Task: estimate the G0W0@ωB97X-D3(BJ)//ωB97X-D3(BJ) result for gaseous PMe2(OiPr) (name: isopropoxydimethylphosphine) (remark: not checked against measurements).
Answer: binding energy of occupied level 15 counted down from the HOMO, degenerate levels counted once 22.4 eV, binding energy of occupied level 16 counted down from the HOMO, degenerate levels counted once 23.5 eV, binding energy of occupied level 17 counted down from the HOMO, degenerate levels counted once 24.9 eV and binding energy of occupied level 18 counted down from the HOMO, degenerate levels counted once 31.1 eV

Q: What does r²SCAN molecular dynamics give for the S knock-on in tungsten disulfide (WS2) (2H polytype, bonded to 3 W, 150-atom cell at 0 K, at r2SCAN+rVV10's lattice, kicked about 3° off [000-1], 128° from pointing at a bonded neighbour, on a line that passes 0.2 Å from the W atom 4.7 Å ahead) (remark: not checked against measurements)?
A: The E_stored (relaxed defects, E_PKA = 9.09 eV) is 6.51 eV and the E_stored (relaxed defects, E_PKA = 9.95 eV) is 6.50 eV.

Task: estimate the PBE0-D3(BJ)//ωB97X-D3(BJ) result for In(CH3)3 + (CH3)2NNH2 → In(CH3N(CH3)NH)(CH3)2 + CH4 (protonolysis, gas phase) (remark: the same calculation in ωB97M-V missed its lab check on activation energies).
Answer: ΔH‡(298 K) relative to separated reactants on the singlet surface 51.0 kJ mol⁻¹

Q: What does HSE06+D3(BJ) give for interstitial H near the interface of amorphous HfO2 on monolayer MoS2 (4.3 Å into the amorphous HfO2 from interface 1, bonded to 1 Hf + 1 O at charge +1, bonded to 2 Hf at charge -1) (remark: one site in one model; a metastable level; its depth differs with its charge; this method missed its lab check; includes rebonding)?
A: The mass-weighted atomic displacement on charge capture or emission, ΔQ (0/-1) is 8.5 amu^½ Å.

Task: estimate the DD-PBE0 on HSE06 geometries result for Al on Ge's site next to P on Ge's site in alpha-quartz GeO2 (space group P3121) (charge +1, spin 1/2, about C1 symmetry, nucleus: Ge with 4 O at 1.72 to 1.75 Å, 3.48 Å from the atom with the most spin) (remark: HSE06, which gave the structure, may spread the hole too far; the isotropic part lacks core polarization).
Answer: isotropic hyperfine coupling A_iso of the ⁷³Ge nucleus 0.89 MHz and uniaxial part (A∥ − A_iso)/2 of the Ge-73 hyperfine tensor -0.06 MHz

Q: What does DFT-r2SCAN give for a Ga atom (bonded to 4 O; 3.57 Å from the defect) at an O vacancy (charge 0; the missing O was bonded to 3 Ga; nearest metals Ga at 1.5 Å, Ga at 1.6 Å, Ga at 2.2 Å, Ga at 3.1 Å and Zn at 3.5 Å) in amorphous Ga-Zn oxide (Ga:Zn = 5:1) (remark: not checked against measurements; a learned potential made the glass; with the core hole its sign may differ)?
A: The initial-state gallium 1s core-electron binding energy minus its mean value in the film without defects is -0.42 eV and the initial-state chemical shift of the Ga 1s XPS binding energy from the same atom's defect-free value is -0.10 eV.

Task: estimate the optB88-vdW//rev-vdW-DF2 result for Rh(100) with adsorbed CH3C(O)CHC(CH2)O (remark: the same calculation in rev-vdW-DF2 missed its lab check).
Answer: formation energy relative to CH4(g), H2O(g) and H2(g) 3.73 eV

Task: estimate the binary-encounter-Bethe (BEB) theory on G0W0 levels//ωB97X-D3(BJ) result for gaseous W(CO)2(N2) (name: dicarbonyl(dinitrogen)tungsten) (remark: not checked against measurements).
Answer: peak electron-impact TICS 17.0 Å² and incident electron energy at maximum ionization cross section 76 eV

Task: estimate the DFT-HSE06 result for Ga on Zr's site next to Ta on Zr's site in monoclinic ZrO2 (space group P21/c) (charge -1, spin 1/2, about C1 symmetry, nucleus: Ga with 6 O at 1.92 to 2.23 Å, part of the defect, 3.71 Å from the atom with the most spin).
Answer: ⁶⁹Ga quadrupole coupling constant 10.5 MHz, EFG asymmetry (Vxx − Vyy)/Vzz 0.62, N↑ − N↓ in the atom's Voronoi cell 0.002 electrons and s-projected spin magnetization within the atom's PAW sphere 0.002 electrons

Task: estimate the harmonic transition-state theory on RPBE//rev-vdW-DF2 result for the reaction TaH2(NH2)Cp2* → TaH2Cp2* + NH2* on N-terminated ε-TaN(10-11) (remark: an adsorbate's ring lies on the surface, and has nearly left its metal; the barrier may be too low, as DFT didn't follow the whole path).
Answer: log10 of the reverse rate constant in s⁻¹ at 300 °C, per site at unit coverages 0.7

Q: What does DD-PBE0 on HSE06 geometries give for Nb on Mg's site in MgO (space group Fm-3m) (charge 0, spin 3/2, about Oh symmetry, nucleus: Nb with 6 O at 2.21 Å, part of the defect and with the most spin) (remark: not checked against measurements)?
A: The CQ(⁹³Nb) is 0.00 MHz.

Q: What does DD-PBE0 on HSE06 geometries give for Sn on Hf's site next to Ti on Hf's site in monoclinic HfO2 (space group P21/c) (charge -1, spin 1/2, about C1 symmetry)?
A: The N↑ − N↓ summed over all Hf atoms is 0.02 electrons, the N↑ − N↓ summed over all O atoms is 0.08 electrons, the N↑ − N↓ summed over all Sn atoms is 0.00 electrons and the N↑ − N↓ summed over all Ti atoms is 0.90 electrons.